At the rVV10 level, a 2D slab of monoclinic W₃S₄Te₂ (Cm) (2 ML) (remark: doubtful) shows a valence band maximum below the vacuum level of 3.7 eV. At the LDA level, the (110) surface of ScCuSSe (C2/m) (10.7 Å film) shows a valence band maximum below the vacuum level of 5.5 eV. At the r²SCAN+rVV10 level, the (100) surface of CaMnOS (Cmc21) (9.4 Å film) (remark: not the ground state) shows a valence band maximum below the vacuum level of 3.9 eV. At the r²SCAN+D3(BJ)-ATM level, a 2D slab of monoclinic BiSb₂GaTe₆ (Cm) (3 ML) (remark: doubtful) shows a valence band maximum below the vacuum level of 4.9 eV.